DFT results

Hf3ZrO8 (space group I-42m), interstitial Zr | r²SCAN with HSE06 band edges (remark: further charges may be stable) | donor level (+1/0) above Ev: 4.45 eV | donor level (+1/0) below Ec: 1.71 eV
orthorhombic Pb3Li14Rb2O14 (space group Immm), vacancy on the Rb sublattice (VRb) | r²SCAN with HSE06 band edges (remark: further charges may be stable) | acceptor level (0/−1) above Ev: 0.94 eV | acceptor level (0/−1) below Ec: 2.48 eV